First-principles data

| Compound | Space group | Functional | Theoretical minimum direct band gap [eV] |
|---|---|---|---|
| SrLa₂Te₂F₄ | I4/mmm | HSEsol | 1.180 |